DFT results

Compound & Symmetry & System & Theory & Remark & Result \\
\hline
non-crystalline In-Ga oxide of metal composition In:Ga = 1:1 & - & O atom (neighbours In at 2.07 Å (which has 5 O), In at 2.07 Å (6 O), In at 2.08 Å (6 O)), pristine, quenched model 2, 1 eV broadening, energies calibrated against the measured ZnO peak & r2SCAN with a full core hole & such values missed their lab check; a learned potential made the glass & onset of the O K-edge absorption (where the cross-section reaches 0.25 Mb) 531.35 eV; centroid of the O K-edge absorption (over 528 to 548 eV) 538.28 eV; peak energy of the O K-edge absorption (1st of 3 peaks) 532.7 eV; peak energy of the O K-edge absorption (2nd of 3 peaks) 539.2 eV; peak energy of the O K-edge absorption (3rd of 3 peaks) 545.6 eV \\
ferroelectric t-KNbO$_{3}$(001) (P4mm) between (001)-oriented gold plates with no voltage across them & - & 17 cation planes thick, ending in NbO2, fcc Au strained to fit the film, abrupt single-domain model & PBEsol with a finer k-mesh on r2SCAN+rVV10 geometries & the same calculation in HSE06 missed its lab check; sensitive to the k-mesh; carriers spilled into the film in r2SCAN+rVV10, so barriers and fields reflect a pinned band edge, not the interface & electron barrier (interface that the polarization points away from) -0.20 eV; electron barrier (interface that the polarization points toward) -0.32 eV; hole barrier (interface that the polarization points away from) 1.74 eV; hole barrier (interface that the polarization points toward) 1.86 eV \\
Nb & Im-3m & Sn on Nb's site at the coherent twin boundary on (112), after sliding sideways from the ideal structure & DFT (r2SCAN) & not checked against measurements; the reference site may not be converged & segregation energy (on the site nearest the fault plane, negative if bound) -0.034 eV \\
gaseous TeH(tBu) & - & name: (tert-butyl)hydridotellurium & ωB97M-V//ωB97X-D3(BJ) & - & Te 5p share of the orbital emptied by vertical ionization 97 %; root-mean-square radius of the orbital emptied by vertical ionization 1.6 Å \\
vanadium disilicide & P6$_{2}$22 & H bound to the Si vacancy, H coordinated by 2 V and 1 Si, vacancy formation energy included, H referenced to H$_{2}$ gas and removed Si to elemental Si & r2SCAN+rVV10 on rescaled r2SCAN geometries & not checked against measurements & solution energy (without zero-point energy) 2.21 eV; solution energy (with zero-point energy from r2SCAN) 2.24 eV \\
polar orthorhombic (Pca21) ZrO$_{2}$ with Ga on 6.25% of the cation sites and compensating vacancies on 1.56% of the O sites & - & (111) growth plane, 0% biaxial strain, disorder represented by a single quasi-random Zr$_{30}$Ga$_{2}$O$_{63}$ supercell & r2SCAN+rVV10 & - & volume per cation site 33.70 Å³; mean polar displacement of the anions from their fluorite sites 0.238 Å; mean in-plane stress (positive if tensile) -0.3 GPa \\
baddeleyite-type hafnia & - & oxygen divacancy (V$_{\mathrm{O}}$–V$_{\mathrm{O}}$), most stable geometry for each charge state & DD-r2SCAN & the supercell may bias an open shell's anisotropy; not checked against measurements & slope of the formation energy with tensile biaxial strain in the (001) plane (charge +1, Fermi level at the valence band top) 39 meV/%; slope of the formation energy with tensile strain under uniaxial stress along [100] (charge +1, Fermi level at the valence band top) 35 meV/% \\
reduced-density amorphous InGaZnO$_{4}$ (ρ = 4.75 g cm⁻³) & - & O atom (bonded to 2 In and 1 Ga; 2.50 Å from the defect) at interstitial H (charge -1; as H on metal; nearest metals Ga at 1.7 Å, In at 2.0 Å, In at 2.4 Å, In at 3.2 Å and Ga at 3.4 Å) & DFT (r2SCAN) & such values missed their lab check; a learned potential made the glass; usually not the lowest form at this charge & quadrupole coupling C_Q of ¹⁷O -3.96 MHz; field-gradient asymmetry η 0.39 \\
reaction Ir(C2H4)2Cp(g) + AlCl3(g) + 2 H2(g) → IrAl(s) + CpH(g) + 2 C2H4(g) + 3 HCl(g) & - & - & CCSD(T) with measured sublimation enthalpies and rev-vdW-DF2's formation energy of the solid & - & reaction enthalpy at 298 K 1.56 eV \\
the gas-phase ion-pair formation e⁻ + SeH(SiH3) → SeH⁻ + SiH3⁺ + e⁻ & - & - & r2SCAN-D4//ωB97X-D3(BJ) & not checked against measurements & thermochemical threshold energy at 0 K 9.33 eV \\
non-crystalline Ga-Zn oxide of metal composition Ga:Zn = 1:5 & - & O atom (bonded to 4 Zn; 2.81 Å from the defect) at an O vacancy (charge 0; the missing O was bonded to 2 Ga and 1 Zn; nearest metals Ga at 1.4 Å, Ga at 1.6 Å, Zn at 1.7 Å, Zn at 3.3 Å and Zn at 3.4 Å) & HSE06 on r2SCAN geometries & such values missed their lab check; a learned potential made the glass & quadrupole coupling C_Q of ¹⁷O 1.71 MHz \\
wurtzite aluminum nitride & - & substitutional Mn on the Al site (Mn$_{\mathrm{Al}}$), charge state 0, 4 unpaired spins, defect concentration 1e20 cm⁻³, isotropic average & PBEsol (partly with r2SCAN force constants) + T-matrix and Boltzmann transport & the same calculation in r2SCAN missed its lab check; leaves out scattering by the defect's spin or reorientation; sensitive to a small gap between the defect's levels & reduction of the lattice thermal conductivity at 300 K 60 %; added thermal resistivity at 300 K 4.8 m K/kW \\
3R-molybdenum disulphide & R3m & interstitial Ru atom (Ru$_{\mathrm{i}}$) & r2SCAN+rVV10 with HSE06 band edges & a lower state may be missing; less sure for a partly filled d or f shell; a charge may not be stable & transition level above valence band (-1/-2) 1.18 eV; transition level below conduction band (-1/-2) 0.25 eV \\
gas-phase reaction Ga(iPr)3 → Ga(iPr)2 + iPr & - & - & CCSD(T)//PBE0-D3(BJ) & not checked against measurements & bond dissociation enthalpy at 298 K 279.1 kJ/mol \\
clean Mo(110) & - & C atom (bonded to 2 H, C and S) of intact adsorbed BuSH, adsorbed at an areal density of 0.89/nm² & PBEsol ΔSCF on r2SCAN+rVV10 geometries & not checked against measurements; at best metastable, as a reacted form is lower & core-level C 1s binding-energy shift (relative to C bonded to 2 H, C and S in gaseous BuSH, after adding the adsorbate-free surface's work function) -1.50 eV \\
Si(nPr)Cl3 adsorbed on W(110), with half a layer of O in threefold hollows (2×1) & - & intact molecule, surface coverage 0.88 nm^-2 & vdW-DF2 & not checked against measurements; at best metastable, as a reacted form is lower in r2SCAN+rVV10 & adsorption energy (negative if bound) -0.63 eV \\
dried amorphous SiO2, with strained, exposed Si and 1.4 free OH per nm² & - & SiH3Cl adsorbed, 1.45 nm² cell & transition-state theory on ωB97M-V//r2SCAN+rVV10 & not checked against measurements; one patch of a glass that a learned potential made; the slab has a lower form & Arrhenius activation energy of molecular desorption (250 °C) 0.42 eV; log10 of the rate constant of molecular desorption in s⁻¹ (150 °C) 10.7; log10 of the rate constant of molecular desorption in s⁻¹ (250 °C) 11.7; log10 of the rate constant of molecular desorption in s⁻¹ (350 °C) 12.3; log10 of the rate constant of molecular desorption in s⁻¹ (450 °C) 12.8 \\
zincblende cadmium sulphide & F$\bar{4}$3m & interstitial O atom (O$_{\mathrm{i}}$), at the chemical-potential limit giving the lowest formation energy, Δμ(O) = -1.89 eV (elemental reference) & r2SCAN with HSE06 band edges & a lower state may be missing; not checked against measurements & formation energy with Fermi level at valence band top (charge +1) 1.40 eV; formation energy with Fermi level at valence band top (charge 0) 2.10 eV; formation energy with Fermi level at valence band top (charge -1) 4.58 eV; formation energy with Fermi level at valence band top (charge -2) 6.11 eV; formation energy with Fermi level in mid gap 2.10 eV \\
isolated neutral He–Se atom pair & - & lowest-energy state found, ratio of the interatomic potential to the unscreened nuclear repulsion & scalar-relativistic r2SCAN & not checked against measurements & screening function (2.2 Å apart) 0.000858; screening function (2.4 Å apart) 0.000480; screening function (2.6 Å apart) 0.000263; screening function (2.8 Å apart) 0.000141 \\
rhodium aluminide & Pm$\bar{3}$m & C bound to the Al vacancy & PBEsol on rescaled r2SCAN geometries & not checked against measurements & log10 of the vacancies per host atom needed to trap half of the C (100 °C) -10.1; log10 of the vacancies per host atom needed to trap half of the C (400 °C) -5.9; log10 of the vacancies per host atom needed to trap half of the C (800 °C) -4.1 \\
zinc-blende AlAs & F-43m & Be on Al's site, charge -1, no free-carrier scattering, 1e20 defects/cm³ & PBEsol (partly with r2SCAN force constants) + T-matrix and Boltzmann transport & the same calculation in r2SCAN missed its lab check on dopants that give free carriers; the defect's scattering is probably a little low & lattice thermal conductivity at 200 K 89.2 W/(m K); lattice thermal conductivity at 400 K 41.3 W/(m K); lattice thermal conductivity at 600 K 25.7 W/(m K) \\
non-crystalline In-Ga oxide of metal composition In:Ga = 3:1 & - & In atom (bonded to 6 O; to 5 O without the defect; 2.71 Å from the defect) at interstitial H (charge +1; as a hydroxyl; nearest metals In at 2.5 Å, In at 2.7 Å, In at 2.7 Å, In at 2.9 Å and In at 3.2 Å) & LAK on r2SCAN geometries & such values missed their lab check, which had only other elements; a learned potential made the glass & quadrupole coupling C_Q of ¹¹⁵In 133 MHz \\
bare Al(111) & - & C atom (in CF; bonded to F, and to 3 Al of the surface) of reacted CF2 (split into CF (on Al) and F (on Al)), coverage 0.91 per nm² & RPBE ΔSCF on r2SCAN+rVV10 geometries & not checked against measurements; other products may be lower & core-level C 1s binding-energy shift (relative to C bonded to 2 F in gaseous CF2, after adding the adsorbate-free surface's work function) -10.24 eV \\
α-AlF$_{3}$(01$\bar{1}$2) with an added AlF$_{3}$ monomer & - & reaction Al* + 3 F* + 2 NH3(g) → AlF3(NH3)2(g) at the added Al atom (originally bonded to 5 F), cell area 1.92 nm² & HSE06-D3(BJ)//r2SCAN+rVV10 & not checked against measurements & overall reaction energy per atom removed 0.48 eV \\